Simulation summary

| Compound | System | Functional | Remark | Result |
|---|---|---|---|---|
| a shorted capacitor of polar (Pca21) Hf0.5Zr0.5O2 (001) between Pd(110) electrodes | 8 cation planes thick, ordered alloy, fcc Pd strained to fit the film, abrupt single-domain model, polarization counted from cubic fluorite | r²SCAN+rVV10 | this method missed its lab check; an electrode reconstructed; includes any change in the interface's bonding | Φ_n(P away from electrode) − Φ_n(P toward electrode) -0.48 eV; effective interfacial screening length -0.035 Å |
| short-circuited IrAl(001)/wz-Ga₀.₆₇Sc₀.₃₃N(0001)/IrAl(001) heterostructure with each electrode terminated by its Ir plane | 8 cation planes thick, ordered alloy with zigzag chains of the rarer cation, CsCl-type IrAl strained to fit the film, abrupt single-domain model | PBEsol on r²SCAN+rVV10 geometries | the same calculation in r2SCAN+rVV10 missed its lab check; includes any change in the interface's bonding | Φ_n(P away from electrode) − Φ_n(P toward electrode) 0.18 eV |
| a shorted capacitor of polar (Pca21) Hf0.5Zr0.5O2 (001) between Mo(110) electrodes | 8 cation planes thick, ordered alloy, bcc Mo strained to fit the film, abrupt single-domain model, polarization counted from cubic fluorite, with Ti in place of all the outermost cations at its top interface, at the bottom electrode | RPBE on r²SCAN+rVV10 geometries | the same calculation in r2SCAN+rVV10 missed its lab check; includes any change in the interface's bonding | Φ_n(P away from electrode) − Φ_n(P toward electrode) 0.02 eV |
| a shorted capacitor of polar (Pca21) ZrO2 (001) between Si-ended NiSi2(001) electrodes | 8 cation planes thick, fluorite-type NiSi2 strained to fit the film, abrupt single-domain model, polarization counted from cubic fluorite | PBEsol with a finer k-mesh on r²SCAN+rVV10 geometries | the same calculation in r2SCAN+rVV10 missed its lab check; the electrode is strained by up to 5.8%; an electrode reconstructed; includes any change in the interface's bonding | Φ_n(P away from electrode) − Φ_n(P toward electrode) 0.02 eV |
| (0001)-oriented wurtzite AlN between shorted (111)-oriented platinum electrodes | 8 cation planes thick, fcc Pt strained to fit the film, single domain, with 1/3 F added for each outermost cation at its top interface, at the top electrode | PBEsol with a finer k-mesh on r²SCAN+rVV10 geometries | the same calculation in r2SCAN+rVV10 missed its lab check; an electrode reconstructed; an interface reacted; includes any change in the interface's bonding | Φ_n(P away from electrode) − Φ_n(P toward electrode) 0.16 eV |
| a shorted capacitor of polar (Pca21) HfO2 (001) between W(110) electrodes | 8 cation planes thick, bcc W strained to fit the film, abrupt single-domain model, polarization counted from cubic fluorite, with 1/2 O added for each outermost cation at its top interface, at the bottom electrode | RPBE on r²SCAN+rVV10 geometries | the same calculation in r2SCAN+rVV10 missed its lab check; includes any change in the interface's bonding | Φ_n(P away from electrode) − Φ_n(P toward electrode) -0.47 eV |
| WZ AlN(0001) between (0001)-oriented ruthenium plates with no voltage across them | 8 cation planes thick, hcp Ru strained to fit the film, abrupt single-domain model, with 1/3 H added for each outermost cation at its top interface, at the bottom electrode | TASK on r²SCAN+rVV10 geometries | the same calculation in r2SCAN+rVV10 missed its lab check; sensitive to the k-mesh; includes any change in the interface's bonding | Φ_n(P away from electrode) − Φ_n(P toward electrode) -0.19 eV |
| (001)-oriented polar orthorhombic ZrO₂ (space group Pca2_1) between short-circuited (110)-oriented tungsten electrodes | 8 cation planes thick, bcc W strained to fit the film, abrupt single-domain model, polarization counted from cubic fluorite, with 1/2 O added and 1/2 H added for each outermost cation at its top interface, at the bottom electrode | RPBE on r²SCAN+rVV10 geometries | the same calculation in r2SCAN+rVV10 missed its lab check; includes any change in the interface's bonding | Φ_n(P away from electrode) − Φ_n(P toward electrode) -0.33 eV |
| a shorted capacitor of polar (Pca21) Hf0.5Zr0.5O2 (001) between W(110) electrodes | 8 cation planes thick, ordered alloy, bcc W strained to fit the film, abrupt single-domain model, polarization counted from cubic fluorite, with 1/2 O removed and 1/2 F added for each outermost cation at its top interface, at the bottom electrode | RPBE on r²SCAN+rVV10 geometries | the same calculation in r2SCAN+rVV10 missed its lab check; includes any change in the interface's bonding | Φ_n(P away from electrode) − Φ_n(P toward electrode) -0.44 eV |
| (001)-oriented polar orthorhombic ZrO₂ (space group Pca2_1) between short-circuited (110)-oriented molybdenum electrodes | 8 cation planes thick, bcc Mo strained to fit the film, abrupt single-domain model, polarization counted from cubic fluorite, with 1/2 O removed and 1/2 F added for each outermost cation at its top interface, at the bottom electrode | r²SCAN+rVV10 | this method missed its lab check; includes any change in the interface's bonding | Φ_n(P away from electrode) − Φ_n(P toward electrode) 0.03 eV; effective interfacial screening length 0.003 Å |
| polar o-phase (Pca21) Hf₀.₅Zr₀.₅O₂ (111) layer between two grounded Ir (111) contacts | 6 cation planes thick, ordered alloy, fcc Ir strained to fit the film, abrupt single-domain model, polarization counted from cubic fluorite, with 1/2 F added for each outermost cation at its top interface, at the top electrode | r²SCAN+rVV10 | this method missed its lab check; includes any change in the interface's bonding | Φ_n(P away from electrode) − Φ_n(P toward electrode) -0.13 eV; effective interfacial screening length -0.016 Å |
| shorted metal-ferroelectric-metal structure of Pca2_1 ZrO₂(001) with Ti-terminated TiN(111) as top and bottom electrodes | 8 cation planes thick, rock-salt TiN strained to fit the film, abrupt single-domain model, polarization counted from cubic fluorite, with 1/2 O removed and 1/2 F added for each outermost cation at its top interface, at the bottom electrode | RPBE on r²SCAN+rVV10 geometries | the same calculation in r2SCAN+rVV10 missed its lab check; a band edge is near the Fermi level in r2SCAN+rVV10, so carriers may spill into the film; electrons in the film probably pin an interface's barrier; includes any change in the interface's bonding | Φ_n(P away from electrode) − Φ_n(P toward electrode) 0.54 eV |